First-principles data

Calculations on CrCu2 (I4/mmm, tetragonal) with DFT-LDA (remark: not the ground state; doubtful) yield a density of electronic states g(E) within roughly 0.2 eV on either side of the Fermi level of 0.815 states/eV per atom and a Fermi velocity averaged over the Fermi surface of 3.489 10⁵ m/s. With r2SCAN-L, we obtain for MnFe5GeGa (Amm2, orthorhombic) (uniaxial strain ∥ [010]: +1.5%) a density of electronic states g(E) within roughly 0.2 eV on either side of the Fermi level of 0.733 states/eV per atom, a spin polarization near EF of 6.67 % and a largest local spin magnetic moment μ_spin of 2.333 Bohr magnetons. Calculations on YNiAl4Ga2 (R-3m) with r²SCAN yield a density of electronic states g(E) within roughly 0.2 eV on either side of the Fermi level of 0.404 states/eV per atom. Calculations on LaCoPtSi2 (P4/nmm, tetragonal) (spin-paired calculation) with r²SCAN yield a density of electronic states g(E) within roughly 0.2 eV on either side of the Fermi level of 0.605 states/eV per atom and a ΔE vs. the FM-initialized calculation of 98.79 meV per Co atom. Calculations on Cd2ZnS2Se (I4mm, tetragonal) with GGA-PBEsol yield a density of electronic states g(E) within roughly 0.2 eV on either side of the Fermi level of 0.176 states/eV per atom. Calculations on CoNi3Pt4 (I4/mmm, tetragonal) with WC yield a density of electronic states g(E) within roughly 0.2 eV on either side of the Fermi level of 1.398 states/eV per atom, a spin polarization near EF of -54.41 % and a largest local spin magnetic moment μ_spin of 1.925 Bohr magnetons. Calculations on Nb3Al2Mo3 (Immm, orthorhombic) with r2SCAN+rVV10 yield a density of electronic states g(E) within roughly 0.2 eV on either side of the Fermi level of 0.510 states/eV per atom. With GGA-PBEsol, we obtain for Pt6GaSn (Fm-3m, cubic) (under 3 GPa pressure) a density of electronic states g(E) within roughly 0.2 eV on either side of the Fermi level of 0.486 states/eV per atom. With WC, we obtain for VNbC2 (P-6m2, hexagonal) (under 5 GPa pressure) a density of electronic states g(E) within roughly 0.2 eV on either side of the Fermi level of 0.532 states/eV per atom and a Fermi velocity averaged over the Fermi surface of 3.783 10⁵ m/s. Calculations on YMn2O6 (P-31m) with DFT-LDA yield a density of electronic states g(E) within roughly 0.2 eV on either side of the Fermi level of 0.556 states/eV per atom, a spin polarization near EF of 100 % and a largest local spin magnetic moment μ_spin of 2.077 Bohr magnetons. Calculations on NbRu (P4/nmm, tetragonal) with HSE yield a density of electronic states g(E) within roughly 0.2 eV on either side of the Fermi level of 0.513 states/eV per atom. With rSCAN, we obtain for NbPdAg (I4mm, tetragonal) (in the ZrPdAg lattice) (remark: doubtful: the average over energy may be far from the value at the Fermi level itself, and can even change the other way) a density of electronic states g(E) within roughly 0.2 eV on either side of the Fermi level of 0.641 states/eV per atom. With HSE, we obtain for KHfS2 (R-3m, rhombohedral) a density of electronic states g(E) within roughly 0.2 eV on either side of the Fermi level of 0.286 states/eV per atom and a Fermi velocity averaged over the Fermi surface of 7.235 10⁵ m/s. Calculations on Ti2Co (I4/mmm, tetragonal) (uniaxial strain ∥ [110]: -1.2%) with r²SCAN yield a density of electronic states g(E) within roughly 0.2 eV on either side of the Fermi level of 0.772 states/eV per atom, a Fermi velocity averaged over the Fermi surface of 3.343 10⁵ m/s, a spin polarization near EF of 2.74 %, a largest local spin magnetic moment μ_spin of 1.227 Bohr magnetons, an elastic strain energy of 1.311 meV per atom and a uniaxial stress σ (positive in tension) of -1.949 GPa. Calculations on Ba4Pt (Pm-3m, cubic) with r²SCAN yield a density of electronic states g(E) within roughly 0.2 eV on either side of the Fermi level of 0.749 states/eV per atom, a Hill shear modulus of 10.13 GPa, a Young's modulus (Voigt–Reuss–Hill average) of 25.50 GPa, an elastic tensor component C11 of 32.21 GPa, an elastic tensor component C12 of 10.31 GPa and an elastic tensor component C44 of 9.62 GPa. With DFT-LDA, we obtain for Ga3AlNSb3 (R3m) (on the lattice of Ga3AlNAs3) a density of electronic states g(E) within roughly 0.2 eV on either side of the Fermi level of 0.173 states/eV per atom. With HSE, we obtain for HfZrNbN3 (P3m1) a density of electronic states g(E) within roughly 0.2 eV on either side of the Fermi level of 0.279 states/eV per atom. Calculations on Zr4Ir2Co (R-3m, rhombohedral) (-1% (0001) biaxial strain) with r²SCAN yield a density of electronic states g(E) within roughly 0.2 eV on either side of the Fermi level of 0.521 states/eV per atom, a spin polarization near EF of 28.93 % and a largest local spin magnetic moment μ_spin of 1.487 Bohr magnetons. Calculations on Ni3Ag2Ga (Cmmm, orthorhombic) with DFT-LDA yield a density of electronic states g(E) within roughly 0.2 eV on either side of the Fermi level of 0.497 states/eV per atom. Calculations on Fe2PtMnNi4 (P4/mmm, tetragonal) with r²SCAN yield a density of electronic states g(E) within roughly 0.2 eV on either side of the Fermi level of 0.593 states/eV per atom, a spin polarization near EF of -53.68 %, a largest local spin magnetic moment μ_spin of 3.604 Bohr magnetons and an orbital moment m_orb of the most strongly magnetic element of 0.011 Bohr magnetons. With r²SCAN, we obtain for FeAg2CuO4 (P2/m, monoclinic) a density of electronic states g(E) within roughly 0.2 eV on either side of the Fermi level of 0.190 states/eV per atom, a spin polarization near EF of -21.61 % and a largest local spin magnetic moment μ_spin of 1.740 Bohr magnetons. With GGA-PBEsol, we obtain for Hf5Rh (C2/m, monoclinic) a density of electronic states g(E) within roughly 0.2 eV on either side of the Fermi level of 1.066 states/eV per atom. With vdW-DF-cx, we obtain for Ru3Mo4 (I4/mmm, tetragonal) (in the W3Mo4 lattice) a density of electronic states g(E) within roughly 0.2 eV on either side of the Fermi level of 1.257 states/eV per atom. Calculations on MgPtGa (P-6m2) with WC yield a density of electronic states g(E) within roughly 0.2 eV on either side of the Fermi level of 0.305 states/eV per atom and a Fermi velocity averaged over the Fermi surface of 7.848 10⁵ m/s.